formula & space group & method & density of states within about 0.2 eV of the Fermi energy [states/eV per atom] \\
\hline
TaSbSe5 & I4mm & LDA & 0.439 \\
ZrPt$_{2}$CoSi$_{4}$ & No. 6 & PBE & 0.355 \\